Computed values

Crystal  System  Theory  Remark  Hf 4f binding-energy shift from gaseous HfF4 (Fermi-level reference for the solid, vacuum-level reference for the gas) [eV]
amorphous HfO2 between TiN(001) electrodes with 5.2 more O per nm²  Hf atom (bonded to 7 O at 2.03 to 2.82 Å; 3.0 Å from the defect's centre; 2.8 Å into the amorphous HfO2 from the electrode's outer plane) at F on N's site (in the electrode's outer plane) in a stack  LAK ΔSCF on r2SCAN geometries  atoms' shifts narrowly missed their lab check; one small model of the interface; the stack has a lower, rebuilt form; includes a wider rearrangement of the stack; atoms move off their sites; a final state screened by an electron from the metal, up to 1 eV under the poorly screened one; the oxide's binding energies are probably too high  -8.34